| crystal | space group | system | functional | remark | result |
|---|---|---|---|---|---|
| LaH$_{2}$Br | No. 166 | - | rev-vdW-DF2 | - | m$_{h}$* (harmonic average over directions) 0.606 mₑ |
| ordered Ga$_{0.625}$Al$_{0.375}$As | No. 160 | +0.5% uniaxial strain along [11-20] | r²SCAN | - | m$_{h}$* (harmonic average over directions) 0.199 mₑ; E(ε) − E(0) 0.193 meV atom⁻¹; uniaxial stress (+ tensile, − compressive) 0.600 GPa |
| SnGe5SeTe5 | Cm | -1.5% uniaxial strain along [001] | r²SCAN | - | m$_{h}$* (harmonic average over directions) 0.187 mₑ; E(ε) − E(0) 1.135 meV atom⁻¹; uniaxial stress (+ tensile, − compressive) -0.843 GPa |
| AgBa$_{2}$SbO$_{6}$ | No. 87 | - | HSE06 | doubtful: two programs disagree under PBEsol | m$_{h}$* (harmonic average over directions) 2.075 mₑ |